DFT results

Task: estimate the optB88-vdW//rev-vdW-DF2 result for the reaction CH3C(C)O* → CH2C(C)O* + H* on Mo(110) (remark: the same calculation in rev-vdW-DF2 missed its lab check).
Answer: activation barrier from the adsorbed reactant 0.65 eV

Task: estimate the optB88-vdW//rev-vdW-DF2 result for the reaction HCOOH* → HCOO* + H* on Ru(0001) precovered with 9.8 CO per nm² (1.02 nm² cell) (remark: the same calculation in rev-vdW-DF2 missed its lab check on clean surfaces' barriers).
Answer: activation barrier from the adsorbed reactant 0.85 eV, reverse activation barrier from the separately adsorbed products 1.23 eV and energy of the transition state less that on the clean surface, both relative to the gas 0.11 eV